At the r²SCAN level, YNi3Ga2 (Cmmm, no. 65) shows an electron-phonon coupling constant λ of 0.403 and an electrons' mean free path at 300 K of 6.012 nm.